Computed values

Task: estimate the CHGNet 0.3.0+D3(BJ) (machine-learned potential) result for orthorhombic ZnGeN₂ (space group Pna2₁) ((001)-plane biaxial strain: -2.4%).
Answer: ΔE vs. the undeformed cell 11.16 meV/atom and half-trace of the in-plane stress tensor (compression negative) -6.982 GPa

Task: estimate the PBE result for LaPt2GeSi (space group Pmm2).
Answer: cell volume per atom 19.4 A^3/atom

Task: estimate the r2SCAN result for a 2D form of Pb₂Sc₂S₅.
Answer: electron affinity χ 5.59 eV

Q: What does PW91 give for a 2D form of SnSe?
A: The electron affinity χ is 3.45 eV.

Q: What does PET-OMat-S (machine-learned potential) give for Cu₃Ni (space group C2/m)?
A: The cell volume per atom is 11.5 A^3/atom.

Task: estimate the PBEsol result for schiavinatoite (BNbO₄).
Answer: computed energy band gap 2.76 eV

Task: estimate the PW91 result for Mn6ZnGeC2 (space group P4/mmm) (+2.25% shear strain between [100] and [001]).
Answer: computed energy band gap 0.00 eV

Task: estimate the r2SCAN result for Pt₄ZrSc (space group F-43m).
Answer: density of states N(E) averaged over approximately EF ± 0.2 eV 0.664 states/eV per atom

Task: estimate the vdW-DF-cx result for a 2D form of Mo₂TaS₅Se.
Answer: density of states N(E) averaged over approximately EF ± 0.2 eV 0.339 states/eV per atom

Q: What does rVV10 give for Ge₂V₂Te₅ (space group P-3m1) (under +4.5% shear between [1-100] and [11-20])?
A: The computed energy band gap is 0.00 eV.

Q: What does PBE give for CdLi₂SiS₄ (space group I-4) (uniaxial [001] strain of -2%) (remark: without LO-TO splitting)?
A: The highest optical phonon frequency at Γ is 492 1/cm.

Task: estimate the PBE result for CsCdF3 (space group Pm-3m) (on the lattice of CsPbF3) (remark: doubtful; without LO-TO splitting).
Answer: highest optical phonon frequency at Γ 163 1/cm

Task: estimate the PBEsol result for BeS₃ (space group P-42₁m).
Answer: enthalpy of formation -0.14 eV/atom

Task: estimate the PBE+D3(BJ) result for SiC₇ (space group P-6m2).
Answer: enthalpy of formation 0.70 eV/atom

Q: What does HSE06 give for GaZnS₂Cl (space group P2/m) (pressure: 1.5 GPa)?
A: The computed energy band gap is 1.85 eV.

Q: What does Stillinger-Weber (force field) give for Zn3SSe2 (space group I-4m2) (-2% uniaxial strain along [001])?
A: The cell volume per atom is 21.8 A^3/atom.

Task: estimate the PBE result for tetragonal PbTiO3 (space group P4mm) (+1.5% uniaxial strain along [110]).
Answer: average strain perpendicular to the loading direction -0.812 %

Q: What does MACE-MPA-0 (machine-learned potential) give for hcp Pt (space group P6₃/mmc)?
A: The minimum optical phonon frequency ω_min at the Γ point (imaginary modes negative) is -27.10 1/cm.

Q: What does PBEsol give for GeC7 (space group P-43m) (+1% biaxial strain in the (001) plane)?
A: The direction-averaged hole mass mh (harmonic mean) is 0.338 mₑ, the ΔE vs. the undeformed cell is 3.331 meV/atom and the half-trace of the in-plane stress tensor (compression negative) is 7.565 GPa.

Task: estimate the PET-OMat-S+D3(BJ) (machine-learned potential) result for GeSiO₄ (space group P2₁) ((001)-plane biaxial strain: +1.5%).
Answer: ΔE vs. the undeformed cell 1.127 meV/atom and half-trace of the in-plane stress tensor (compression negative) 0.853 GPa

Q: What does LDA give for Zn₃CoO₄ (space group Pm) (remark: doubtful)?
A: The density of states N(E) averaged over approximately EF ± 0.4 eV is 0.354 states/eV per atom.

Task: estimate the PBEsol result for NiFeN (space group P4/mmm) (under biaxial strain of +1.5% in the (001) plane, other dimensions fixed).
Answer: total magnetic moment per atom 0.78 μB/atom

Task: estimate the PBE result for TaAlBa₂O₆ (space group P4/mmm).
Answer: ρ_calc 7.260 g cm⁻³, average nearest-neighbour interatomic distance 2.151 Å, a-axis length 4.037 Å, cell parameter along the c axis 8.118 Å and mean Al-site bond distance (CN = 6) 2.036 Å

Q: What does MACE-MPA-0 (machine-learned potential) give for Pt₂GeSi (space group Pmc2₁)?
A: The cell volume per atom is 16.0 A^3/atom.

Task: estimate the PBEsol result for alpha-Rh₂O₃ (under biaxial strain of +1.5% in the (10-10) plane, other dimensions fixed) (remark: doubtful).
Answer: electron effective mass 2.68 mₑ

Task: estimate the PBEsol result for MgCaH₄ (space group P2₁/m) ((010)-plane biaxial strain: -1.5%).
Answer: computed energy band gap 2.07 eV

Task: estimate the PBEsol result for Li₂SbNbO₆ (space group P4/mmm) (remark: doubtful).
Answer: direction-averaged hole mass mh (harmonic mean) 1.596 mₑ

Task: estimate the LDA result for CuAl5 (space group P-3m1) (-3% uniaxial strain along [0001]).
Answer: density of states N(E) averaged over approximately EF ± 0.4 eV 0.353 states/eV per atom

Q: What does MACE-MPA-0 (machine-learned potential) give for MgGeN2 (space group P3m1) (+3% uniaxial strain along [0001])?
A: The minimum optical phonon frequency ω_min at the Γ point (imaginary modes negative) is 146.1 1/cm.

Q: What does BLYP give for CoFeMn (space group I4mm) (-3% [110] uniaxial strain, lateral dimensions fixed) (remark: doubtful)?
A: The total magnetic moment per atom is 0.43 μB/atom.

Q: What does PET-MAD-S 1.6 (machine-learned potential) give for AlZn₂V (space group P4/mmm) ((100)-plane biaxial strain: -2%)?
A: The minimum optical phonon frequency ω_min at the Γ point (imaginary modes negative) is 174.7 1/cm.

Task: estimate the PBE result for PtHfSi₂ (space group Pmn2₁) ((100)-plane biaxial strain: -1.5%).
Answer: cell volume per atom 15.5 A^3/atom